Within HSE06, the (11-20) face of TiCuAl2 (space group R-3m) (7.1 Å film) is found to have an E_vac − E_F of 3.91 eV. Within HISS, the (0 1 0) face of NbCoB2 (space group Pnma) (7.9 Å film) is found to have an E_vac − E_F of 4.52 eV. The (0 1 0) face of FeCo3Pt (space group P2_1/m) (5.4 Å film) was studied in r²SCAN, where its E_vac − E_F equals 4.60 eV. Within GGA-PBEsol, a (110) film of FeSi2 (about 8 Å thick, with Co for the outermost Fe) is found to have an E_vac − E_F of 4.89 eV. The (1 1 0) face of TiNb2Ru3 (space group P4/mmm) (8.6 Å film) was studied in HSE06, where its E_vac − E_F equals 4.53 eV. Within LDA, the (010) surface of Zr2NiSi2 (space group C2/m) (5.8 Å film) is found to have an E_vac − E_F of 4.32 eV. Within r²SCAN, the (11-20) face of MgGa (space group P-6m2) (7.9 Å film) is found to have an E_vac − E_F of 3.12 eV. Within GGA-PBEsol, the (11-20) surface of Y3N2 (space group R-3m) (6.9 Å film) is found to have an E_vac − E_F of 2.91 eV. The (11-20) face of Ti4AuZnC2 (space group P-6m2) (7.6 Å film) was studied in GGA-PBEsol, where its E_vac − E_F equals 3.48 eV. The (10-10) surface of Mg5Cu (space group P-62m) (18.4 Å film) was studied in LDA, where its E_vac − E_F equals 3.50 eV. Within v2-sregTM, the (11-20) face of Sn2AsTe (space group R-3m) (6.3 Å film) is found to have an E_vac − E_F of 4.56 eV. The (10-11) face of W4Ni9 (space group R-3m) (3.9 Å film) was studied in r²SCAN, where its E_vac − E_F equals 4.83 eV. Within r²SCAN, the (11-20) face of eta-Ti3N2 (8.9 Å film) is found to have an E_vac − E_F of 3.06 eV. The (100) surface of RhCo2 (space group P4/nmm) (10.3 Å film) was studied in HSE06 (remark: doubtful), where its E_vac − E_F equals 4.35 eV. The (100) surface of Ta10W (space group C2/m) (5.8 Å film) was studied in GGA-PBEsol, where its E_vac − E_F equals 3.74 eV. Within rev-vdW-DF2, the (0001) surface of IrZn2Ge (space group P63/mmc) (12.3 Å film) is found to have an E_vac − E_F of 4.12 eV.